Calculated properties

crystal	case	functional	remark	result
the first transition state in the aqueous cleavage of the Si-N bond of SiF3-N(SiH3)2 (a cluster model of silicon nitride) by water	6 further explicit waters, in pure water, associative path; at this point: Si-O forms	B3LYP-D4/C-PCM	the vibrations don't confirm a saddle	d(Si–N) for the bond to the leaving group 1.686 Å; absolute value of the imaginary frequency 14 cm^-1; Si-O distance (forming bond) 2.550 Å; bond angle between the attacking and departing groups 84 deg
third transition state in the aqueous cleavage of the Si-N bond of SiF2-NH in the ring SiF2NH(SiH2NH) (a cluster model of silicon nitride) by H3PO4	3 further explicit waters, etchant at 1 mol/L, associative path; at this point: H transfer	B3LYP-D4/C-PCM	-	d(Si–N) for the bond to the leaving group 2.105 Å; absolute value of the imaginary frequency 830 cm^-1
the fourth intermediate in the aqueous cleavage of the Si-N bond of SiF3-NHSiH3 (a cluster model of silicon nitride) by acid hydrolysis with H3O⁺	2 further explicit waters, etchant at 1 mol/L, associative path; at this point: adduct	B3LYP-D4/C-PCM	-	d(Si–N) for the bond to the leaving group 1.944 Å; internuclear separation R(Si–O) of the new bond 1.668 Å; angle subtended at the central atom by the added group and the leaving group 88 deg
the fifth transition state in the aqueous cleavage of the Si-N bond of SiF3-N(SiH3)2 (a cluster model of silicon nitride) by HF	6 further explicit waters, etchant at 1 mol/L, associative path; at this point: Si-N breaks	B3LYP-D4/C-PCM	-	d(Si–N) for the bond to the leaving group 2.922 Å; absolute value of the imaginary frequency 63 cm^-1